First-principles data

1. TlInGaPb3 (space group P4/nmm): DFT (r2SCAN) volume 28 Å³ per atom